{"formula": "VMoMnFeAl", "sg": "R3m", "case": "neutral antisite vanadium on the Al sublattice, 35-atom cell, from the pure elements", "xc": "r²SCAN", "formation enthalpy [eV]": 1.04}
{"formula": "HfPd₁₄Ag", "sg": "P4/mmm", "xc": "PBEsol", "average DOS within approximately ±0.4 eV of the Fermi level [states/eV per atom]": 1.136}
{"formula": "CaCu₂Al", "sg": "P6₃/mmc", "xc": "PBEsol", "bulk modulus K [GPa]": 59}
{"formula": "B2 VRu", "sg": "Pm3̄m", "xc": "optB88-vdW", "average DOS within approximately ±0.4 eV of the Fermi level [states/eV per atom]": 1.728}
{"formula": "Ti2ZnAl3", "sg": "Cmmm", "case": "(100) surface, 3.8 Å film", "xc": "HSE12s", "average DOS within approximately ±0.2 eV of the Fermi level [states/eV per atom]": 0.714}
{"formula": "HfZrMoIr (110)", "sg": "F4̄3m", "case": "11.5 Å film", "xc": "HSE06", "theoretical band gap [eV]": 0.00}
{"formula": "Heusler MnCo₂Sn", "case": "Ga(Co), 6.25% Ga", "xc": "PBEsol", "unit cell dimension a [Å]": 5.934, "average distance from the impurity site to the 8 nearest atoms [Å]": 2.629, "volume change per atom [%]": 1.704}
{"formula": "SnSb₃", "sg": "Pmm2", "case": "V(Sb)⁰ (next to 6 Sb), 32-atom cell, Sn-rich", "xc": "HSE06", "remark": "doubtful: it includes the strain energy of another functional's geometry", "formation enthalpy [eV]": 1.41}
{"formula": "Ni6SiS2", "sg": "I4mm", "xc": "HISS", "average DOS within approximately ±0.2 eV of the Fermi level [states/eV per atom]": 0.378}
{"formula": "Mo₂SSeTe₂", "case": "Cl(Se) in a sheet, 1 in 6", "xc": "LDA", "remark": "doubtful: it includes the strain energy of another functional's geometry", "substitutional energy [eV]": 0.58}
{"formula": "BaPdSi (001)", "sg": "P2₁3", "case": "13.3 Å film", "xc": "r²SCAN", "E_vac − EF [eV]": 2.89}
{"formula": "Sr2Pd4InAs3", "sg": "C222", "case": "Pt substituting for Pd (site 1 of 3), 1 in 12", "xc": "LDA", "average DOS within approximately ±0.4 eV of the Fermi level [states/eV per atom]": 0.532}